Computed values

Cr on the Hf site (Cr_Hf) in monoclinic HfO2 (q = -1, S = 3/2, n_def = 1×10²⁰ cm⁻³, without phonon–carrier scattering, orientational average) was studied in HSE06 (partly with r2SCAN force constants) + T-matrix and Boltzmann transport (remark: the same calculation in r2SCAN missed its lab check on dopants that give free carriers; the defect's scattering is probably a little low; leaves out scattering by the defect's spin or reorientation; the host's anharmonic force constants fit less well than usual), where its lattice thermal conductivity at 200 K equals 18.5 W/(m K), its lattice thermal conductivity at 400 K equals 8.90 W/(m K) and its lattice thermal conductivity at 600 K equals 6.08 W/(m K).
Nb on the Al site (Nb_Al) in hexagonal Ti2AlC (space group P63/mmc) was studied in RPBE on r2SCAN geometries (remark: not checked against measurements), where its solution energy (against bulk Nb and bulk Al) equals 1.74 eV.
Sc on the Al site complexed with an Al-site vacancy (Sc_Al–V_Al) in AlN (charge 0, spin 3/2, about Cs symmetry, nucleus: Al with 4 N at 1.87 to 1.89 Å, 1.87 Å from the atom with the most spin, mean of 2 alike, the lower in isotropic coupling's size of 2 such) was studied in HSE06 (remark: the isotropic part lacks core polarization), where its principal ²⁷Al hyperfine value (smallest in size) equals -8.03 MHz, its principal ²⁷Al hyperfine value (middle in size) equals -9.10 MHz and its principal ²⁷Al hyperfine value (largest in size) equals -9.21 MHz.
Within RPBE//rev-vdW-DF2, CoH(PF3)4/CoSi2(111) (Si-terminated, Si precoverage 16.1 nm⁻²) (supercell area of 1.49 nm²) (remark: the same calculation in rev-vdW-DF2 missed its lab check on clean surfaces) is found to have an adsorption energy (negative if bound) of 0.26 eV and a change in adsorption energy from the clean surface (positive if weaker) of -0.01 eV.
Within PBEsol, perovskite-type SrTiO3 ((001) epitaxial film, 0% in-plane biaxial strain, Cc (No. 9), a_pc ≤ b_pc) (remark: the same calculation in r2SCAN+rVV10 missed its lab check; functionals disagree on how polar it is; the cell is polar, so this may be a frozen ferroelectric's response; its symmetry isn't settled; r2SCAN+rVV10 missed a lab check of how strain shifts anatase's soft mode; omits the quantum motion that keeps real SrTiO3 non-polar) is found to have a soft-mode share of the ionic permittivity along a of 0.25 and a soft-mode share of the ionic permittivity along b of 0.25.
N on the O site (N_O) in θ-Al2O3 (3-fold Al-coordinated O site, mean distance 1.83 Å, total magnetic moment 1 μB for q = +2 and 0 μB for q = +1, metastable configuration for q = +1) was studied in DD-r2SCAN (remark: such barriers missed their lab check, and real ones can be far lower), where its Marcus capture barrier (electron capture at charge +2) equals 1.69 eV, its classical capture barrier from the configuration-coordinate curves (hole capture at charge +1) equals 0.06 eV and its Marcus capture barrier (hole capture at charge +1) equals 0.09 eV.
Within r2SCAN on HSE06 geometries, N on O's site next to Y on Hf's site in HfZrO4 (space group Pc) (polar orthorhombic phase, Hf and Zr in alternate (001) planes, charge +3, spin 1/2, on the O site with 2 Hf and 1 Zr at a mean 2.11 Å, about C1 symmetry, nucleus: O with 1 N at 1.35 Å, 1 Hf at 2.23 Å, 1 Zr at 2.34 Å and 1 Y at 2.45 Å, 1.35 Å from the atom with the most spin) (remark: in a test radical the isotropic part was over 25% off the all-electron value) is found to have an isotropic ¹⁷O hyperfine coupling a of -23.4 MHz and an axial ¹⁷O hyperfine coupling b (A∥ = a + 2b) of -23.9 MHz.
Within one-shot HSE06 on r2SCAN+rVV10 orbitals and geometries, a freestanding (-111)-oriented monoclinic Hf0.5Zr0.5O2 (P21/c) thin film with a thickness of 6 cation layers (Hf and Zr in alternate planes, bare, doped with 1 Y for Hf and 1 interstitial H per 44 Å² cell, dopants in the outermost cation layer) (remark: not checked against measurements; the k-mesh can miss a band edge) is found to have an ionisation energy (face near the dopants) of 6.64 eV, an ionisation energy (far face) of 7.58 eV, an electron affinity (face near the dopants) of 1.51 eV, an electron affinity (far face) of 2.45 eV and a calculated band gap (counting any surface states) of 5.1 eV.
An O atom (bonded to 2 In, 1 Ga and 1 Zn; 3.53 Å from the defect) at interstitial H (charge -1; as a hydroxyl; nearest metals Zn at 2.6 Å, Zn at 2.7 Å, In at 2.7 Å, Ga at 3.0 Å and Zn at 3.2 Å) in amorphous 2:1:2 indium-gallium-zinc oxide was studied in r²SCAN (remark: such values missed their lab check; a learned potential made the glass; it may ionize in a larger cell; metals trap two of the electrons, and in HSE06 such forms are almost never as stable as charge +1; includes a lasting rearrangement of the glass), where its quadrupole coupling C_Q of ¹⁷O equals -2.92 MHz and its field-gradient asymmetry η equals 0.20.
the aqueous cleavage of the Si-N bond of Si(NH2)2F-N(SiH3)2 (a cluster model of silicon nitride) by the HO2⁻ anion with its O-O bond intact (plus 3 explicit H2O, etchant conc. 1 M, proceeding associatively) was studied in r2SCAN-D4/SMD//B3LYP-D4 (remark: this method missed its lab check; the change with temperature is unreliable; probably overstates the barrier, as another protonated group would leave first; ωB97M-V's Si-N barriers are far below those from measured etch rates), where its log10 of the Eyring rate per bond in s⁻¹ (80 °C, 1 mol/L of etchant) equals 2.0.
C substituting for Si at the metastable form of the coincidence interface of Si-terminated NiSi2(111) with N-terminated TiN(111) (one solute atom per 0.88 nm², with TiN strained -2.8% and -2.8% to fit a 7:12 surface-cell match at 10.9° rotation) was studied in r²SCAN (remark: this method missed its lab check; an idealized interface, with no sites tried inside the TiN; the clean interface may be only metastable; the conductor would break within itself first; the fracture surfaces are metastable), where its Rice-Wang change in the work of separation per solute atom (negative if embrittling) (solute on the TiN fracture surface) equals -1.42 eV and its change in the work of separation per area (solute on the TiN fracture surface) equals -0.26 J/m².
Ta substituting for Al at the Σ3 (111)[1-10] symmetric tilt grain boundary in CsCl-type RuAl (solute coverage 6.49 atoms/nm²) was studied in PBEsol + Landauer transport (remark: the same calculation in r2SCAN missed its lab check on pure metals' clean boundaries; the solute hardly binds there; the solute's site lies off the boundary plane; may not be converged), where its specific resistance added to the clean boundary's equals 0.39 fΩ m², its specific resistance equals 1.89 fΩ m², its mean electron reflection probability equals 72.3 % and its Landauer conductance per area equals 0.3828 ×10¹⁵ S/m².
SiBr3I* → SiBr2I* + Br* on the Mo/Si-terminated (110) surface of tetragonal MoSi2 was studied in rev-vdW-DF2 (remark: not checked against measurements), where its reaction energy (each species adsorbed separately) equals -0.70 eV.
Within r2SCAN+rVV10, m-phase ZrO2 (P21/c) containing scandium at 6.25% and molybdenum at 3.12% of all cations (stress-free, Zr29Sc2MoO64 SQS supercell, one configuration) (remark: not checked against measurements) is found to have an energy relative to the polar Pca21 phase of -32.8 meV per formula unit.
the reaction Al(CH3CH(CH2)CH3)2Cl* → Al(CH3CH(CH2)CH3)Cl* + CH3CH(CH2)CH3* on Al-terminated Ni2Al3(10-11) was studied in r2SCAN+rVV10//rev-vdW-DF2 (remark: this method puts whole depositions too far uphill), where its reaction energy (each species adsorbed separately) equals -0.41 eV.
Within BEEF-vdW on rescaled rev-vdW-DF2 geometries, a single Cu_N substitution 4.8 Å below the N-terminated (10-11) surface of ε-TaN (remark: the same calculation in rev-vdW-DF2 missed its lab check on pure metals) is found to have a substitution energy (Cu taken from solid Cu, N returned to gaseous NH3 minus 3/2 H2) of 6.50 eV.
gaseous InMe(OH2) (name: aqua(methyl)indium) was studied in G0W0@ωB97X-D3(BJ)//ωB97X-D3(BJ), where its binding energy of occupied level 1 (counted from the highest, with levels of like energy grouped) equals 7.1 eV.
Within DD-RSH-CAM, Sn on the S site (Sn_S) in cubic ZnS is found to have a transition level above valence band (0/-1) of 2.81 eV, a transition level below conduction band (0/-1) of 1.28 eV, a transition level above valence band (-1/-2) of 3.57 eV and a transition level below conduction band (-1/-2) of 0.53 eV.
Within LAK on r2SCAN geometries, an O atom (bonded to 2 In and 2 Zn; to 1 In and 3 Zn without the defect; 1.80 Å from the defect) at an O vacancy (charge +2; the missing O was bonded to 2 In and 2 Zn; nearest metals In at 2.2 Å, Zn at 2.3 Å, Zn at 2.5 Å, In at 2.7 Å and Zn at 2.9 Å) in In-Zn-O in the amorphous phase (In:Zn at. ratio 1:1) (remark: such values missed their lab check; a learned potential made the glass; includes a lasting rearrangement of the glass; the sign means little, as η is near 1) is found to have a quadrupole coupling C_Q of ¹⁷O of 1.61 MHz.
Within r²SCAN, an O atom (bonded to 4 In; 2.86 Å from the defect) at an O vacancy (charge +2; the missing O was bonded to 4 In; nearest metals In at 2.2 Å, In at 2.4 Å, In at 2.7 Å, In at 2.7 Å and In at 3.3 Å) in In-Ga-O in the amorphous phase (In:Ga at. ratio 3:1) (remark: such values missed their lab check; a learned potential made the glass; includes a lasting rearrangement of the glass) is found to have a quadrupole coupling C_Q of ¹⁷O of 1.64 MHz and a field-gradient asymmetry η of 0.57.
Tc on Si's site in β-Si3N4 (space group P63/m) (charge -2, spin 1/2, about C1 symmetry, nucleus: Si with 4 N at 1.65 to 1.77 Å, 3.06 Å from the atom with the most spin) was studied in DD-PBE0 on HSE06 geometries, where its net spin on the atom (in its Voronoi cell) equals 0.015 electrons.
Within TASK on r2SCAN+rVV10 geometries, 2H-MoTe2:Si (P63/mmc, [Si] = 5.4×10²⁰ cm⁻³, 2.08% of Te sites) (layered bulk, neutral dopants in a periodic supercell, undoped r2SCAN+rVV10 lattice parameters, without SOC) (remark: not checked against measurements; one dopant per cell can't show mixed charge states) is found to have a number of free carriers per dopant in the host's bands of 0.00.
a Si vacancy near the interface of Al2O3 on 4H-SiC(0001) (4.0 Å into the 4H-SiC from interface 2, the C face, (000-1), of 4H-SiC against Al2O3, at a site bonded to 4 C) was studied in HSE06 (remark: one site in one model; a metastable level; the defect moves or rebonds away from this site; includes a wider rearrangement of the stack; involves a charge that breaks a bond of the interface's own; not converged with the cell's size; this method missed its lab check), where its transition level above valence band of 4H-SiC (+1/-3) equals 1.44 eV.
Within r²SCAN, copper diffusion along the CSL heterointerface of Rh(111) and β-phase Si3N4(0001) (coincidence-site match of 25:3 surface cells, θ = 30°, Si3N4 strain 2%, 2%) (remark: this method missed its lab check; an idealized interface) is found to have an activation energy including any defect formation (along [-101]) of 2.80 eV, an activation energy including any defect formation (along [1-21]) of 2.80 eV, an activation energy in the easiest direction minus the bulk's of -0.64 eV and an activation energy in the easiest direction minus the bulk's, plus the segregation energy of -1.16 eV.